the Ti(SiH3)3⁺ (isomerized) + SiH3 + 2e⁻ channel in electron-impact ionization of gas-phase Ti(SiH3)4 was studied in ωB97M-V//ωB97X-D3(BJ) (remark: not checked against measurements; unsure, as CCSD(T) disagrees), where its thermodynamic threshold energy at 0 K equals 7.10 eV.
Within r2SCAN-D4//ωB97X-D3(BJ), the gas-phase dissociative electron attachment e⁻ + MgCp(SMe) → MgCp⁻ + SMe (remark: not checked against measurements) is found to have a thermodynamic threshold energy at 0 K of 2.38 eV.
Within ωB97M-V//ωB97X-D3(BJ), the unimolecular decomposition MoO2F⁻ → O + MoOF⁻ in vacuum (remark: not checked against measurements) is found to have an energy change on dissociation at 0 K of 7.05 eV.
An O atom (bonded to 2 In, 1 Ga and 1 Zn; 2.47 Å from the defect) at an O vacancy holding one H (charge +1; as H on metal; the missing O was bonded to 2 In and 2 Zn; nearest metals Zn at 1.8 Å, Zn at 1.9 Å, In at 2.0 Å, In at 2.6 Å and In at 3.7 Å) in amorphous In-Ga-Zn-O (In:Ga:Zn = 4:2:3) was studied in LAK on r2SCAN geometries (remark: such values missed their lab check; a learned potential made the glass), where its C_Q(¹⁷O) equals -1.88 MHz.